Calculated properties

Compound	System	Theory	Remark	Activation barrier from the adsorbed reactant [eV]
ligand dissociation RuO(acac)* → acac* + RuO* on the (0001) facet of Ru	acac: acetylacetonate	optB88-vdW//rev-vdW-DF2	the same calculation in rev-vdW-DF2 missed its lab check; close to its periodic image, so may depend on the cell's size; the barrier may be too low, as DFT didn't follow the whole path	0.77